Simulation summary

Within transition-state theory on optB88-vdW//r2SCAN+rVV10, the reaction Mo(C6H6)2 → C12H11Mo* + H* (by C-H scission) at a full inhibitor layer of aniline (bound by aniline → C6H6N* + ½ H2; 2.7 per nm²) on W (110), bare (supercell area 1.48 nm², p_gas = 10 Pa) (remark: not checked against measurements; a structure isn't fully relaxed; assumes that the H is carried off; the inhibitors move aside, over an unknown barrier; with estimated vibrations) is found to have a log10 of the net rate per site in s⁻¹, ignoring competing reactions (150 °C) of -4.7, a log10 of the net rate per site in s⁻¹, ignoring competing reactions (250 °C) of -3.9 and a log10 of the net rate per site in s⁻¹, ignoring competing reactions (350 °C) of -3.4.

The initial uptake of bis(hexafluoroacetylacetonato)copper with no inhibitor on bare Ru(0001) versus amorphous Si3N4 with 4.3 NH2 and 4.3 NH per nm² (precursor at 10 Pa) was studied in transition-state theory on rev-vdW-DF2//r2SCAN+rVV10 (no better than guessing on published processes) (remark: this method missed its lab check on sticking probabilities; first steps on ideal surfaces, not a film's selectivity; one patch of a glass that a learned potential made; the limits are for a further step that takes 1 s or no time; the slab has a lower form; this approach missed its lab check on selectivity; uptake on Ru(0001) may be too high; uptake on Si3N4 may be too low), where its lower limit of log10 of the uptake rate on Ru(0001) over that on Si3N4 (150 °C) equals 0.0 and its upper limit of log10 of the uptake rate on Ru(0001) over that on Si3N4 (150 °C) equals 4.4.

Within optB88-vdW//r2SCAN+rVV10, the reaction Ru(cymene)(chd·H)* + H2 → Ru(chd·H)(H2)* + cymene (with the co-reactant's H-H bond parted) on hydroxylated monoclinic ZrO2(-111), with 4.5 bridging OH per nm², carrying the product of O-H* + Ru(cymene)(chd) → O-Ru(cymene)(chd·H)* (1.33 nm² cell) (remark: not checked against measurements) is found to have a reaction energy (from the separated reactants to the separated products) of 1.96 eV.

Within r2SCAN+rVV10, H2 adsorbed on amorphous SiO2 with 4.1 OH per nm², carrying the product of O-H* + Ru(acac)2(CO)2 → O-Ru(acac)(CO)2* + Hacac (lateral cell area: 1.45 nm²) (remark: one patch of a glass that a learned potential made; the precursor's own reaction is doubtful; the slab has a lower form) is found to have a shortest distance from the molecule's H to the surface's Ru of 1.75 Å, an elongation of the molecule's most stretched H-H bond on adsorption of 13 % and a net Bader charge of the adsorbed molecule of 0.05 e.

Within r2SCAN+rVV10, the reaction O-H* + MoO2Cl2 → O-MoO2Cl* + HCl at a full inhibitor layer of (dimethylamino)dimethyl(3,3,3-trifluoropropyl)silane (bound by SiMe2(C2H4CF3)(NMe2) + H* → SiC5H10F3* + C2H7N; 1.8 per nm²), less one molecule per cell, on amorphous Al2O3 with 7.2 OH per nm² (1.11 nm² cell) (remark: one patch of a glass that a learned potential made; the slab has a lower form) is found to have a reacting H-Cl distance at the transition state of 1.46 Å, a reacting Mo-O distance at the transition state of 1.88 Å, a reacting O-H distance at the transition state of 1.32 Å and a reacting Mo-Cl distance at the transition state of 2.89 Å.

Within r2SCAN+rVV10, the reaction PH2(tBu) → PH(tBu)* + H* (PH2(tBu) = (tert-butyl)phosphine) on bare Ge(100), with buckled dimers (p(2×2)) (1.28 nm² cell) is found to have a P-Ge distance at the transition state (a bond that the reaction forms) of 2.34 Å, a H-Ge distance at the transition state (a bond that the reaction forms) of 1.93 Å, a P-H distance at the transition state (a bond that the reaction breaks) of 1.66 Å, a lower bound on the transition state's imaginary frequency of 773 cm-1 and a zero-point correction to the transition-state energy (relative to the separated reactants) of -0.06 eV.

The reaction [C4H9S]* + SiH(NMe2)3 → NMe2* + [C4H9S]SiH(NMe2)2 (SiH(NMe2)3 = tris(dimethylamino)silane) at a full inhibitor layer of butanethiol (bound by BuSH → C4H9S* + ½ H2; 5.7 per nm²), less one molecule per cell, on Ru (0001), bare (supercell area 1.57 nm², p_gas = 10 Pa) was studied in transition-state theory on rev-vdW-DF2//r2SCAN+rVV10 (remark: not checked against measurements; from a constrained structure, not a true saddle; the final products' energy is unknown; with estimated vibrations), where its log10 of the net rate per site in s⁻¹, ignoring competing reactions (150 °C) equals -54.7, its log10 of the net rate per site in s⁻¹, ignoring competing reactions (250 °C) equals -45.0 and its log10 of the net rate per site in s⁻¹, ignoring competing reactions (350 °C) equals -38.4.

Tetrakis(dimethylamido)hafnium adsorbed on a full inhibitor layer of butylphosphonic acid (bound by BuPO3H2 + OH* → PC4H10O3* + H2O; 3.4 per nm²), less one molecule per cell, on amorphous MoO₃, OH coverage 4.1 nm⁻² (native MoOx model) (supercell area 1.46 nm², p_gas = 10 Pa) was studied in transition-state theory on optB88-vdW//r2SCAN+rVV10 (remark: not checked against measurements; its electronic state is in doubt; may be too low, as electrons probably enter the slab's coarsely sampled conduction band; one patch of a glass that a learned potential made; the reference layer relaxed to a lower form; with estimated vibrations), where its log10 of the equilibrium fractional coverage by the intact molecule, ignoring reactions (250 °C) equals 0.0.